PBEsol on r2SCAN+rVV10 geometries predicts that a shorted capacitor of polar (Pca21) Hf0.5Zr0.5O2 (001) between W(110) electrodes (8 cation planes thick, ordered alloy, bcc W strained to fit the film, abrupt single-domain model, polarization counted from cubic fluorite, polarized from bottom to top, with one added H atom between cation planes 2 and 3 from the bottom, one per 79 Å², neutral cell) (remark: not checked against measurements) has an uncorrected formation energy of the extra H referenced to H₂ at 0 K of 0.93 eV.